hcp Co (P6₃/mmc), antimony on a lattice site (Sb(Co)), 1 in 36
functional: PBEsol
DOS within ~0.4 eV of E_F: 0.981 states/eV per atom
electron spin polarization in an energy window around E_F: -45.14 %
largest local spin magnetic moment μ_spin: 1.674 μB

V₉Mo₂ intermetallic (C2/m), vanadium-site zirconium (Zr(V)) (site 3 of 5), 3.7% Zr
functional: r2SCAN
DOS within ~0.4 eV of E_F: 1.283 states/eV per atom

hafnium platinum germanide Hf₂PtGe₂ (C2/m), (010)-oriented surface, 8.1 Å film
functional: r2SCAN
mean nearest-neighbor separation: 2.593 Å
geometric slab thickness excluding atomic radii: 6.816 Å
smallest interatomic separation: 2.397 Å

VIr₃In₂ intermetallic (P4/mmm), (101)-oriented surface, 8.4 Å film
functional: PBEsol
surface energy γ: 2.11 J m-2

TiNbMo (P3m1), (11-20) surface, 11.2 Å film
functional: HSE03+SOC
remark: doubtful: it includes the strain energy of another functional's geometry
surface energy γ: 2.42 J m-2

SnZn₂GeAs₄ (I4̄), (100)-oriented surface, 8.6 Å film
functional: r2SCAN+D3(BJ)
surface energy γ: 1.05 J m-2

Al₄In₃AsSb₆ (R3m), neutral indium monovacancy (V(In)) (next to 1 As and 3 Sb), 42-atom cell
functional: HSE06
remark: doubtful
total magnetization of the cell: 0.998 μB
largest local spin magnetic moment μ_spin: 0.086 μB

BaZnSn₂ intermetallic (Cmcm)
functional: HSE12s
calculated E_gap: 0.00 eV

Pt₂Cu₃Al₂ intermetallic (R3m)
functional: vdW-DF2
DOS within ~0.4 eV of E_F: 0.411 states/eV per atom

La₂Pd₆Sn intermetallic (P3̄m1), (101̄1)-oriented surface, 3.9 Å film
functional: PBEsol
DOS within ~0.2 eV of E_F: 0.430 states/eV per atom

nickel silicide NiSi (Pmmn)
functional: HSE06
DOS within ~0.4 eV of E_F: 0.205 states/eV per atom

sodium hafnium nitride NaHf₂N₃ (P3̄m1), nitrogen-site oxygen (O(N)) (3-fold site), 8.33% O
functional: PBEsol
calculated width of the largest electronic gap close to E_F: 1.498 eV
calculated highest occupied to lowest unoccupied eigenvalue gap: 0.000 eV

Pt₂AuGa₂ intermetallic (P4/mbm)
functional: PET-MAD-S 1.6 (machine-learned potential)
remark: without LO-TO splitting
ω_max(Γ): 233 cm-1

CsRbPdH4 (I-4m2)
functional: HSE06
calculated E_gap: 3.70 eV

Fe₂PtNi intermetallic (R3̄m)
functional: r2SCAN
total magnetic moment per atom: 1.77 μB per atom

GeSiC (P3̄m1), neutral silicon on the germanium site (Si(Ge)), 24-atom cell, from the pure elements
functional: PBEsol+D3(BJ)
remark: doubtful: it includes the strain energy of another functional's geometry
formation enthalpy: -0.40 eV

SnBe₂GeP₄ (I4̄), (100)-oriented surface, 10.5 Å film
functional: HSE06
remark: doubtful: the cells may differ in a second way, such as a distortion that only some of them made, so their differences needn't come from the stated change
E_vac − E_CBM: 4.03 eV

TiCoNiZn (F-43m), (110) surface, 4.1 Å film
functional: r2SCAN+rVV10
DOS within ~0.2 eV of E_F: 0.672 states/eV per atom

zinc molybdenum oxide Zn₂Mo₃O₈ (P6₃mc), oxygen-site arsenic (As(O)) (next to 2 Mo and 1 Zn), 1 in 16
functional: r2SCAN
remark: doubtful: the reference from which the result counts may be unsound
substitution energy E_sub: 5.60 eV

gold gallium antimonide Au₂Ga₂Sb (P6₃/mmc)
functional: HSE06
remark: doubtful: it includes the strain energy of another functional's geometry
heat of formation: -0.14 eV/atom

Pt₃In₂ intermetallic (P6₃/mmc)
functional: MS1
remark: doubtful
DOS within ~0.4 eV of E_F: 0.220 states/eV per atom

SnPtGe (F-43m), (110) surface, 8.8 Å film
functional: optB88-vdW
surface energy γ: 0.69 J m-2

V5RhSi2 (P-4m2), Ru substituting for Rh, 1 in 4
functional: PBEsol
DOS within ~0.4 eV of E_F: 0.651 states/eV per atom

Fr2HgF6 (Fm-3m), neutral Hg interstitial, 36-atom cell, from the pure elements
functional: PET-MAD-S 1.6 (machine-learned potential)
formation enthalpy: -4.94 eV

NiCu₃Al intermetallic (R3m), (112̄0)-oriented surface, 7.8 Å film
functional: r2SCAN
remark: doubtful
electron work function: 4.45 eV

lithium manganese chloride LiMnCl₃ (R3̄)
functional: DD-RSH-CAM
largest local spin magnetic moment μ_spin: 4.673 μB

tin germanide SnGe₁₁ (P1), germanium-site aluminum (Al(Ge)) (site 9 of 11), 1 in 33
functional: optPBE-vdW
remark: doubtful: it includes the strain energy of another functional's geometry
substitution energy E_sub: -0.10 eV

PdNi5 (P-3m1)
functional: SevenNet-l3i5 (machine-learned potential)
elastic stiffness constant C44: 64.30 GPa
Poisson's ratio (Voigt–Reuss–Hill average): 0.352

hafnium telluride Hf₅Te₄ (I4/m), (110)-oriented surface, 22.5 Å film
functional: N12
electron work function: 3.18 eV

strontium lead telluride SrPb₂Te₃ (C2/m), lead-site indium (In(Pb)), 1 in 10
functional: optB88-vdW
remark: doubtful: it includes the strain energy of another functional's geometry
substitution energy E_sub: 0.60 eV

perovskite FeKF₃, potassium-site barium (Ba(K)), 1 in 8
functional: r2SCAN
electron spin polarization in an energy window around E_F: -99.90 %
total magnetization of the cell: 31 μB
largest local spin magnetic moment μ_spin: 3.496 μB

Rh₂Zn intermetallic (I4/mmm), (001)-oriented surface, 16.4 Å film
functional: r2SCAN
electron work function: 5.11 eV